DFT results

formula, symmetry, functional, result
monoclinic Na₂H₂Te, C2/c, r2SCAN meta-GGA, electron mass (at 2° from the normal to the ab plane) 0.31 m_e; electron mass (along b) 0.33 m_e; electron mass (at 2° from a) 0.49 m_e
tetragonal La₂Pt₃AuSb₄, P4̄m2, r2SCAN meta-GGA, calculated band gap with spin-orbit coupling 0.00 eV